When Mg6Cu16Si7 in Fm-3m is calculated with DFT-r2SCAN, the wavelength (dip in reflectance) is 700 nm and the reflectance (dip in reflectance) is 51 %.

We ran DFT-r2SCAN on La2Mg4PdCu intermetallic in Amm2, orthorhombic and found that its bulk modulus is 52 GPa.

We ran r2SCAN+rVV10 on gadolinium plutonium selenide (GdPuSe2) in R-3m, rhombohedral and found that its states at Fermi level with spin-orbit coupling is 1.00 per eV per atom.

We ran DFT-r2SCAN on Mn3Ti3SiAs2 in P-62m, hexagonal and found that its states at the Fermi level is 0.46 per eV per atom.

We ran DFT-r2SCAN on Fe2AuAl intermetallic in I4/mmm, tetragonal and found that its elastic constant (C11) is 198 GPa, its elastic constant (C12) is 192 GPa, its elastic constant (C13) is 96.1 GPa, its elastic constant (C33) is 229 GPa, its elastic constant (C44) is 69.8 GPa and its elastic constant (C66) is 139 GPa.

We ran DFT-HSE06 on FeP4O12 in C2/c, monoclinic and found that its sizes of the largest moments within atomic spheres (Fe) is 4.12 μB and its sizes of the largest moments within atomic spheres (O) is 0.25 μB.

We ran DFT-r2SCAN on V6MnAl in Amm2 and found that its quadrupole coupling size (Al) is 1.58 MHz and its highest NQR line (Al) is 0.475 MHz.

We ran r2SCAN+U on chromium protactinium zirconium oxide (CrPaZrO6) in P-31c, trigonal and found that its nearest neighbours (Cr–O) is 2.08 Å, its nearest neighbours (Zr–O) is 2.11 Å and its nearest neighbours (Pa–O) is 2.18 Å.

When cesium rubidium uranium oxide (Cs4RbU3O12) in Im-3m, cubic is calculated with DFT-r2SCAN, the plasma frequency is 0.49 eV, the rms Fermi velocity is 0.47 ×10⁵ m/s, the resistivity times mean free path is 121 ×10⁻¹⁶ Ω m² and the spin polarisation of current is -100 %.

When Mn2MoAl intermetallic in P4/mmm, tetragonal is calculated with DFT-r2SCAN, the net magnetic moment is 1.34 μB per atom.

We ran DFT-r2SCAN on Mg4Pd2Sn5 in P2/m and found that its bulk modulus is 60 GPa.

We ran r2SCAN+rVV10 on sodium scandium protactinium telluride (Na3Sc2PaTe6) in C2/m, monoclinic and found that its states at Fermi level with spin-orbit coupling is 0.58 per eV per atom.

We ran DFT-r2SCAN on MnCu6Zn intermetallic in C2/m, monoclinic and found that its quadrupole coupling size (Zn) is 2.13 MHz and its highest NQR line (Zn) is 0.639 MHz.

When calcium manganese oxide (CaMn4O8) in C2/m, monoclinic is calculated with r2SCAN+U, the energy above hull is 38 meV/atom and the density is 3.80 g/cm³.

We ran DFT-r2SCAN on YAcC3N6 in R3, rhombohedral and found that its hole mass (in the ab plane) is 5.2 m_e and its hole mass (along c) is 1.5 m_e.

We ran r2SCAN+U+rVV10 on Mn2BrCl4 in Fdd2, orthorhombic and found that its nearest neighbours (Mn–Cl) is 2.34 Å and its nearest neighbours (Mn–Br) is 2.52 Å.

We ran DFT-r2SCAN on Fe3Zn intermetallic in Cmmm, orthorhombic and found that its wavelength (dip in reflectance) is 420 nm and its reflectance (dip in reflectance) is 48 %.

We ran DFT-r2SCAN on ScZr2Ga9 intermetallic in P4/mmm, tetragonal and found that its colour CIELAB (L*) is 81, its colour CIELAB (a*) is -1, its colour CIELAB (b*) is -4 and its colour CIELAB (C*) is 4.

When scandium iridium silicide (ScIr3Si7) in R-3c, rhombohedral is calculated with DFT-r2SCAN, the elastic constant (C11) is 363 GPa, the elastic constant (C12) is 106 GPa, the elastic constant (C13) is 119 GPa, the elastic constant (C33) is 342 GPa, the elastic constant (C44) is 135 GPa and the elastic constant (C14) is -7.3 GPa.

We ran DFT-r2SCAN on Ba2In4GaSn3 in P-4m2 and found that its states at Fermi level with spin-orbit coupling is 0.28 per eV per atom.

We ran r2SCAN+U on cerium gadolinium tantalum oxide (CeGd2TaO7) in Cmcm, orthorhombic and found that its formation energy is -3.75 eV per atom.

When K2NbSi6O15 in P-1 is calculated with DFT-r2SCAN, the formation energy is -2.91 eV per atom.

When Li2MnP4O12 in Pnma is calculated with r2SCAN+U, the mean Bader basin volume (Li) is 3.5 Å³, the mean Bader basin volume (Mn) is 10.1 Å³, the mean Bader basin volume (P) is 2.9 Å³ and the mean Bader basin volume (O) is 16.1 Å³.

When MoPd4Cu intermetallic in Pmmm, orthorhombic is calculated with DFT-r2SCAN, the interband ε2 (0.5 eV) is 58, the interband ε2 (0.75 eV) is 52, the interband ε2 (1 eV) is 66, the interband ε2 (1.25 eV) is 51, the interband ε2 (1.5 eV) is 43 and the interband ε2 (2 eV) is 37.